Computed values

[HLE16] Ga2Al2As3Sb (Fmm2): harmonic mean of the directional hole effective masses = 0.174 m_e